Calculated properties

[r²SCAN + SOC] RbC8 (space group Fddd), electrons (remark: The undoped crystal's own electrons and holes change the coefficient by 10 μV/K or more up to 10²⁰ per cm³ at 300 K, up to 10²⁰ at 600 K and up to 10²¹ at 900 K, and the second set's often at heavier doping and lower temperature too. Those values hang on the overlap, and on giving electrons and holes the same relaxation time. r2SCAN can close a real gap. HSE06 gives these bands no gap): Seebeck coefficient (1e+18 cm⁻³ doping, 900 K) = -20 μV K⁻¹, Seebeck coefficient (1e+19 cm⁻³ doping, 900 K) = -20 μV K⁻¹, Seebeck coefficient (1e+20 cm⁻³ doping, 900 K) = -20 μV K⁻¹, Seebeck coefficient (1e+21 cm⁻³ doping, 900 K) = -18 μV K⁻¹
[r²SCAN + SOC] thulium bismuthide (TmBi) (space group Fm3̄m), hole transport (remark: The undoped crystal's own electrons and holes change the coefficient by 10 μV/K or more up to 10²¹ per cm³ at 300 K, up to 10²¹ at 600 K and up to 10²¹ at 900 K, and the second set's often at heavier doping and lower temperature too. Those values, of which some even have their sign reversed, hang on the overlap, and on giving electrons and holes the same relaxation time. r2SCAN can close a real gap. In the DFT code and without spin-orbit coupling, HSE06 gives these bands no gap): Seebeck coefficient (1e+18 cm⁻³ doping, 900 K) = -18 μV K⁻¹, Seebeck coefficient (1e+19 cm⁻³ doping, 900 K) = -18 μV K⁻¹, Seebeck coefficient (1e+20 cm⁻³ doping, 900 K) = -17 μV K⁻¹, Seebeck coefficient (1e+21 cm⁻³ doping, 900 K) = -1 μV K⁻¹
[HSE06 + SOC] ordered Mg₀.₈Hg₀.₂S (space group R3m), n-type carriers: Seebeck coefficient (1e+18 cm⁻³ doping, 900 K) = -478 μV K⁻¹, Seebeck coefficient (1e+19 cm⁻³ doping, 900 K) = -282 μV K⁻¹, Seebeck coefficient (1e+20 cm⁻³ doping, 900 K) = -105 μV K⁻¹
[HSE06 + SOC] BS₂F₃ (space group C2/c), n-type carriers: Seebeck coefficient (1e+18 cm⁻³ doping, 900 K) = -797 μV K⁻¹, Seebeck coefficient (1e+19 cm⁻³ doping, 900 K) = -599 μV K⁻¹, Seebeck coefficient (1e+20 cm⁻³ doping, 900 K) = -401 μV K⁻¹, Seebeck coefficient (1e+21 cm⁻³ doping, 900 K) = -203 μV K⁻¹
[r²SCAN + SOC] Sr(SCN)2 (space group C2/c), electrons: Seebeck coefficient (1e+18 cm⁻³ doping, 900 K) = -796 μV K⁻¹, Seebeck coefficient (1e+19 cm⁻³ doping, 900 K) = -597 μV K⁻¹, Seebeck coefficient (1e+20 cm⁻³ doping, 900 K) = -399 μV K⁻¹, Seebeck coefficient (1e+21 cm⁻³ doping, 900 K) = -199 μV K⁻¹
[r²SCAN + SOC] Ba2GeP2 (space group P21/c), electrons (remark: The undoped crystal's own electrons and holes change the coefficient by 10 μV/K or more up to 10¹⁸ per cm³ at 600 K and up to 10¹⁹ at 900 K, and the second set's often at heavier doping and lower temperature too. Those values hang on the gap, and on giving electrons and holes the same relaxation time. r2SCAN usually makes a gap too narrow. HSE06 gives these bands a gap of 0.94 eV): Seebeck coefficient (1e+18 cm⁻³ doping, 900 K) = -278 μV K⁻¹, Seebeck coefficient (1e+19 cm⁻³ doping, 900 K) = -412 μV K⁻¹, Seebeck coefficient (1e+20 cm⁻³ doping, 900 K) = -264 μV K⁻¹, Seebeck coefficient (1e+21 cm⁻³ doping, 900 K) = -83 μV K⁻¹
[HSE06 + SOC] silver vanadium phosphorus oxide (Ag₂VO₂(PO₄)) (space group C2/m), hole transport (remark: The holes are so heavy that they may hop rather than move in bands, which the calculation assumes): Seebeck coefficient (1e+18 cm⁻³ doping, 900 K) = 819 μV K⁻¹, Seebeck coefficient (1e+19 cm⁻³ doping, 900 K) = 621 μV K⁻¹, Seebeck coefficient (1e+20 cm⁻³ doping, 900 K) = 422 μV K⁻¹, Seebeck coefficient (1e+21 cm⁻³ doping, 900 K) = 224 μV K⁻¹
[HSE06 + SOC] scandium aluminate (ScAlO₃) (space group R3̄), hole transport: Seebeck coefficient (1e+18 cm⁻³ doping, 900 K) = 909 μV K⁻¹, Seebeck coefficient (1e+19 cm⁻³ doping, 900 K) = 710 μV K⁻¹, Seebeck coefficient (1e+20 cm⁻³ doping, 900 K) = 512 μV K⁻¹, Seebeck coefficient (1e+21 cm⁻³ doping, 900 K) = 314 μV K⁻¹
[HSE06 + SOC] CuBS₂ (space group P2₁), n-type carriers: Seebeck coefficient (1e+18 cm⁻³ doping, 900 K) = -727 μV K⁻¹, Seebeck coefficient (1e+19 cm⁻³ doping, 900 K) = -529 μV K⁻¹, Seebeck coefficient (1e+20 cm⁻³ doping, 900 K) = -331 μV K⁻¹, Seebeck coefficient (1e+21 cm⁻³ doping, 900 K) = -140 μV K⁻¹
[HSE06 + SOC] MgZnSnSe4 (space group I-4), holes: Seebeck coefficient (1e+18 cm⁻³ doping, 900 K) = 711 μV K⁻¹, Seebeck coefficient (1e+19 cm⁻³ doping, 900 K) = 513 μV K⁻¹, Seebeck coefficient (1e+20 cm⁻³ doping, 900 K) = 320 μV K⁻¹, Seebeck coefficient (1e+21 cm⁻³ doping, 900 K) = 152 μV K⁻¹
[HSE06 + SOC] ordered GeTe₀.₅Se₀.₅ (space group R3m), hole transport: Seebeck coefficient (1e+18 cm⁻³ doping, 900 K) = -88 μV K⁻¹, Seebeck coefficient (1e+19 cm⁻³ doping, 900 K) = 24 μV K⁻¹, Seebeck coefficient (1e+20 cm⁻³ doping, 900 K) = 162 μV K⁻¹, Seebeck coefficient (1e+21 cm⁻³ doping, 900 K) = 60 μV K⁻¹
[r²SCAN + SOC] AgAl3As2Te2 (space group P-4m2), holes (remark: The undoped crystal's own electrons and holes change the coefficient by 10 μV/K or more up to 10¹⁸ per cm³ at 900 K, and the second set's often at heavier doping and lower temperature too. Those values hang on the gap, and on giving electrons and holes the same relaxation time. r2SCAN usually makes a gap too narrow. HSE06 gives these bands a gap of 1.46 eV): Seebeck coefficient (1e+18 cm⁻³ doping, 900 K) = 685 μV K⁻¹, Seebeck coefficient (1e+19 cm⁻³ doping, 900 K) = 542 μV K⁻¹, Seebeck coefficient (1e+20 cm⁻³ doping, 900 K) = 343 μV K⁻¹, Seebeck coefficient (1e+21 cm⁻³ doping, 900 K) = 141 μV K⁻¹
[r²SCAN + SOC] AlGa₂Sb₃ (space group I4̄m2), n-type carriers (remark: The undoped crystal's own electrons and holes change the coefficient by 10 μV/K or more up to 10¹⁸ per cm³ at 900 K, and the second set's often at heavier doping and lower temperature too. Those values hang on the gap, and on giving electrons and holes the same relaxation time. r2SCAN usually makes a gap too narrow. HSE06 gives these bands a gap of 0.96 eV): Seebeck coefficient (1e+18 cm⁻³ doping, 900 K) = -435 μV K⁻¹, Seebeck coefficient (1e+19 cm⁻³ doping, 900 K) = -399 μV K⁻¹, Seebeck coefficient (1e+20 cm⁻³ doping, 900 K) = -216 μV K⁻¹, Seebeck coefficient (1e+21 cm⁻³ doping, 900 K) = -90 μV K⁻¹
[r²SCAN + SOC] silver selenate (Ag₂SeO₄) (space group Fddd), hole transport (remark: The undoped crystal's own electrons and holes change the coefficient by 10 μV/K or more up to 10¹⁸ per cm³ at 600 K and up to 10¹⁹ at 900 K, and the second set's often at heavier doping and lower temperature too. Those values, of which some even have their sign reversed, hang on the gap, and on giving electrons and holes the same relaxation time. r2SCAN usually makes a gap too narrow. HSE06 gives these bands a gap of 2.16 eV): Seebeck coefficient (1e+18 cm⁻³ doping, 900 K) = -383 μV K⁻¹, Seebeck coefficient (1e+19 cm⁻³ doping, 900 K) = 406 μV K⁻¹, Seebeck coefficient (1e+20 cm⁻³ doping, 900 K) = 452 μV K⁻¹, Seebeck coefficient (1e+21 cm⁻³ doping, 900 K) = 257 μV K⁻¹
[HSE06 + SOC] ordered MgSe₀.₂S₀.₈ (space group I4/mmm), n-type carriers: Seebeck coefficient (1e+18 cm⁻³ doping, 900 K) = -588 μV K⁻¹, Seebeck coefficient (1e+19 cm⁻³ doping, 900 K) = -391 μV K⁻¹, Seebeck coefficient (1e+20 cm⁻³ doping, 900 K) = -202 μV K⁻¹, Seebeck coefficient (1e+21 cm⁻³ doping, 900 K) = -66 μV K⁻¹
[r²SCAN + SOC] C₁₆H₁₄CdN₆S₄ (space group P1̄), n-type carriers (remark: The electrons are so heavy that they may hop rather than move in bands, which the calculation assumes): Seebeck coefficient (1e+18 cm⁻³ doping, 900 K) = -722 μV K⁻¹, Seebeck coefficient (1e+19 cm⁻³ doping, 900 K) = -524 μV K⁻¹, Seebeck coefficient (1e+20 cm⁻³ doping, 900 K) = -324 μV K⁻¹, Seebeck coefficient (1e+21 cm⁻³ doping, 900 K) = -109 μV K⁻¹
[r²SCAN + SOC] holmium tritelluride (HoTe₃) (space group Cmcm), hole transport (remark: The undoped crystal's own electrons and holes change the coefficient by 10 μV/K or more up to 10²¹ per cm³ at 300 K, up to 10²¹ at 600 K and up to 10²¹ at 900 K, and the second set's often at heavier doping and lower temperature too. Those values, of which some even have their sign reversed, hang on the overlap, and on giving electrons and holes the same relaxation time. r2SCAN can close a real gap): Seebeck coefficient (1e+18 cm⁻³ doping, 900 K) = -9 μV K⁻¹, Seebeck coefficient (1e+19 cm⁻³ doping, 900 K) = -9 μV K⁻¹, Seebeck coefficient (1e+20 cm⁻³ doping, 900 K) = -9 μV K⁻¹, Seebeck coefficient (1e+21 cm⁻³ doping, 900 K) = -11 μV K⁻¹